Computed values

Crystal	Symmetry	Method	Remark	K/μ	Longitudinal wave velocity [km s⁻¹]	Sound velocity vT (shear mode) [km s⁻¹]	Average speed of sound [km s⁻¹]	Debye temperature θD [K]	Glass limit of κ_lat [W/(m·K)]
NbCo₆Ga₅	Cmmm, No. 65	r²SCAN	metallic, and in good metals electrons carry most of the heat	2.06	5.73	3.11	3.47	449	1.3
Sc₂Cu₃Ag	P4mm, No. 99	r²SCAN	metallic, and in good metals electrons carry most of the heat	2.47	4.94	2.53	2.84	337	0.88
AuSnF6	P-1	r2SCAN+rVV10	-	3.04	2.89	1.38	1.55	191	0.53
C₁₆H₃₆Ag₂N₈O₈	P1̄, No. 2	r2SCAN+rVV10	-	2.50	3.72	1.90	2.13	317	1.0
TlF₃	Pnma, No. 62	r²SCAN	-	2.12	3.72	2.00	2.23	286	0.80
Mn₂₃C₆	Fm3̄m, No. 225	r²SCAN	metallic, and in good metals electrons carry most of the heat	1.46	6.38	3.82	4.22	576	1.6
MgNiPdF₆	P4₂nm, No. 102	r2SCAN+U	-	3.16	5.78	2.73	3.07	399	1.2
Hf₂VFe₅B₂	P4/mbm, No. 127	r²SCAN	metallic, and in good metals electrons carry most of the heat	1.56	6.50	3.82	4.24	565	1.6
Ca₂HfMoO₆	P2₁/c, No. 14	r2SCAN+U	-	1.91	6.98	3.88	4.32	556	1.5
YSc₂Sb	Cmcm, No. 63	r2SCAN+rVV10	metallic, and in good metals electrons carry most of the heat	1.59	5.15	3.02	3.34	339	0.72
Y₅CoRh₄	P4/mmm, No. 123	r²SCAN	metallic, and in good metals electrons carry most of the heat	2.57	4.59	2.32	2.60	286	0.70
MnPd₆Zn	P4/mmm, No. 123	r²SCAN	metallic, and in good metals electrons carry most of the heat	3.32	4.66	2.16	2.43	296	0.83
Be2(BO3)F	R-3c	r²SCAN	-	2.31	9.62	5.04	5.64	776	2.3
Na₄MgSi₂Te₆	C2, No. 5	r2SCAN+rVV10	-	1.59	3.40	1.99	2.21	214	0.44
Ta10Nb	C2/m	r²SCAN	metallic, and in good metals electrons carry most of the heat	3.19	4.23	1.99	2.24	254	0.66
In₄AsS₃	I4/mmm, No. 139	r²SCAN	metallic, and in good metals electrons carry most of the heat	2.36	4.29	2.23	2.50	264	0.61